{"formula": "PdSb2", "sg": "Pa-3, #205", "measured": "density = 8.625 g/cm³ (pyrite, 298 K)", "xc": "r2SCAN meta-GGA", "density [g/cc]": 8.37, "E_compound − E_competing phases [meV/atom]": -41, "cohesive energy per atom [eV/atom]": 3.41, "density of states at the Fermi energy [per eV per atom]": 0.29}
{"formula": "Ni2Pd4As3", "sg": "Amm2, #38", "xc": "r2SCAN meta-GGA", "density [g/cc]": 9.82, "E_compound − E_competing phases [meV/atom]": 32, "cohesive energy per atom [eV/atom]": 4.14, "density of states at the Fermi energy [per eV per atom]": 0.60}
{"formula": "Na2AuBi", "sg": "Cmcm, #63", "xc": "r2SCAN meta-GGA", "density [g/cc]": 7.08, "E_compound − E_competing phases [meV/atom]": -35, "cohesive energy per atom [eV/atom]": 2.41}
{"formula": "PmTiSbO6", "sg": "P312", "xc": "HSE06 hybrid DFT", "density [g/cc]": 5.81, "E_compound − E_competing phases [meV/atom]": -1}
{"formula": "Hf2CoSi2", "sg": "C2/m, #12", "xc": "r2SCAN meta-GGA", "density [g/cc]": 10.16, "E_compound − E_competing phases [meV/atom]": -10, "cohesive energy per atom [eV/atom]": 6.20, "density of states at the Fermi energy [per eV per atom]": 0.33}
{"formula": "MoPd2", "sg": "Immm, #71", "xc": "r2SCAN meta-GGA", "density [g/cc]": 11.55, "E_compound − E_competing phases [meV/atom]": -11, "cohesive energy per atom [eV/atom]": 4.69, "density of states at the Fermi energy [per eV per atom]": 0.67}
{"formula": "Gd4Mg3Rh2", "sg": "P2/m, #10", "xc": "r2SCAN meta-GGA", "density [g/cc]": 6.64, "E_compound − E_competing phases [meV/atom]": 15, "cohesive energy per atom [eV/atom]": 4.00, "density of states at the Fermi energy [per eV per atom]": 0.59}
{"formula": "Ta4BeGe", "sg": "P4/mcc, #124", "xc": "r2SCAN meta-GGA", "density [g/cc]": 14.19, "E_compound − E_competing phases [meV/atom]": 18, "cohesive energy per atom [eV/atom]": 6.93, "density of states at the Fermi energy [per eV per atom]": 0.50}
{"formula": "V7Ge", "sg": "Pm-3", "xc": "r2SCAN meta-GGA", "density [g/cc]": 6.69, "E_compound − E_competing phases [meV/atom]": -13, "cohesive energy per atom [eV/atom]": 4.78, "density of states at the Fermi energy [per eV per atom]": 0.88}
{"formula": "21R-Ba7Ca2Mn5O20", "xc": "r2SCAN+U", "density [g/cc]": 5.40, "E_compound − E_competing phases [meV/atom]": -10}
{"formula": "ThZr5N5", "sg": "C2/m, #12", "xc": "r2SCAN meta-GGA", "density [g/cc]": 8.01, "E_compound − E_competing phases [meV/atom]": 112, "cohesive energy per atom [eV/atom]": 6.97, "density of states at the Fermi energy [per eV per atom]": 0.40}
{"formula": "c-Zr3N4", "sg": "I-43d, #220", "measured": "density = 7.15 g/cm³ (cubic (c-Zr3N4))", "xc": "r2SCAN meta-GGA", "density [g/cc]": 7.04, "E_compound − E_competing phases [meV/atom]": 61, "cohesive energy per atom [eV/atom]": 6.92}
{"formula": "CaV2O6", "sg": "C2/m, #12", "xc": "r2SCAN meta-GGA", "density [g/cc]": 3.10, "E_compound − E_competing phases [meV/atom]": -15, "cohesive energy per atom [eV/atom]": 5.97}
{"formula": "Zn3Ga", "sg": "Pm-3m", "xc": "r2SCAN meta-GGA", "density [g/cc]": 7.32, "E_compound − E_competing phases [meV/atom]": 65, "cohesive energy per atom [eV/atom]": 1.74, "density of states at the Fermi energy [per eV per atom]": 0.28}
{"formula": "Bi2ZnO5", "sg": "Pbca", "xc": "r2SCAN meta-GGA", "density [g/cc]": 8.39, "E_compound − E_competing phases [meV/atom]": 33, "cohesive energy per atom [eV/atom]": 3.73}
{"formula": "Ba2SrTeO6", "sg": "R-3, #148", "xc": "r2SCAN+rVV10", "density [g/cc]": 6.19, "E_compound − E_competing phases [meV/atom]": -45, "cohesive energy per atom [eV/atom]": 5.24}
{"formula": "ZnPtO3", "sg": "R-3, #148", "xc": "r2SCAN meta-GGA", "density [g/cc]": 9.44, "E_compound − E_competing phases [meV/atom]": 40, "cohesive energy per atom [eV/atom]": 4.15}
{"formula": "Al2SiO5", "sg": "Pnnm, #58", "measured": "density = 3.2 g/cm³ (andalusite)", "xc": "r2SCAN meta-GGA", "density [g/cc]": 3.15, "E_compound − E_competing phases [meV/atom]": -4, "cohesive energy per atom [eV/atom]": 6.46}
{"formula": "Mg2Zn3SeS4", "sg": "Imm2", "xc": "r2SCAN meta-GGA", "density [g/cc]": 3.51, "E_compound − E_competing phases [meV/atom]": 23, "cohesive energy per atom [eV/atom]": 3.43}
{"formula": "Hf5ZrN3", "sg": "C2/m", "xc": "r2SCAN meta-GGA", "density [g/cc]": 12.22, "E_compound − E_competing phases [meV/atom]": 12, "cohesive energy per atom [eV/atom]": 7.12, "density of states at the Fermi energy [per eV per atom]": 0.41}
{"formula": "TiRhGe", "sg": "Pnma", "case": "no spin", "xc": "r2SCAN meta-GGA", "density [g/cc]": 8.20, "cohesive energy per atom [eV/atom]": 5.49, "density of states at the Fermi energy [per eV per atom]": 0.788}
{"formula": "NaCaBi", "sg": "P4/nmm, #129", "xc": "r2SCAN+rVV10", "density [g/cc]": 4.21, "E_compound − E_competing phases [meV/atom]": 124, "cohesive energy per atom [eV/atom]": 2.68}
{"formula": "PtSi15C16", "sg": "I-42m", "xc": "r2SCAN meta-GGA", "density [g/cc]": 3.98, "E_compound − E_competing phases [meV/atom]": 169, "cohesive energy per atom [eV/atom]": 6.31}
{"formula": "Ru5Ir4", "sg": "I4/mmm, #139", "xc": "r2SCAN meta-GGA", "density [g/cc]": 17.01, "E_compound − E_competing phases [meV/atom]": 43, "cohesive energy per atom [eV/atom]": 6.67, "density of states at the Fermi energy [per eV per atom]": 0.87}
{"formula": "LiScSb", "sg": "P4/nmm, #129", "xc": "r2SCAN+rVV10", "density [g/cc]": 3.87, "E_compound − E_competing phases [meV/atom]": 186, "cohesive energy per atom [eV/atom]": 3.58, "density of states at the Fermi energy [per eV per atom]": 0.41}
{"formula": "Cd2AuGaSe4", "sg": "I-42m, #121", "xc": "r2SCAN+rVV10", "density [g/cc]": 6.40, "E_compound − E_competing phases [meV/atom]": 70, "cohesive energy per atom [eV/atom]": 3.07}
{"formula": "SrRu2As2", "sg": "I4/mmm, #139", "xc": "DFT (PBEsol)", "density [g/cc]": 7.67, "E_compound − E_competing phases [meV/atom]": -107, "density of states at the Fermi energy [per eV per atom]": 0.33}
{"formula": "Sb8Te9", "sg": "R-3m, #166", "xc": "r2SCAN meta-GGA", "density [g/cc]": 6.13, "E_compound − E_competing phases [meV/atom]": -2, "cohesive energy per atom [eV/atom]": 2.51}
{"formula": "YCr(BO3)2", "sg": "R-3", "xc": "r2SCAN+U", "density [g/cc]": 4.21, "E_compound − E_competing phases [meV/atom]": 14}
{"formula": "SrCu4Sn2", "sg": "I4/mcm, #140", "xc": "DFT (PBEsol)", "density [g/cc]": 7.61, "E_compound − E_competing phases [meV/atom]": 25, "density of states at the Fermi energy [per eV per atom]": 0.31}
{"formula": "CsNb12S16", "sg": "P-3", "case": "no spin", "xc": "r2SCAN meta-GGA", "density [g/cc]": 5.24, "cohesive energy per atom [eV/atom]": 5.64, "density of states at the Fermi energy [per eV per atom]": 0.314}
{"formula": "Mg4(CN2)N2", "sg": "Pnma, #62", "xc": "r2SCAN meta-GGA", "density [g/cc]": 2.74, "E_compound − E_competing phases [meV/atom]": 77, "cohesive energy per atom [eV/atom]": 4.51}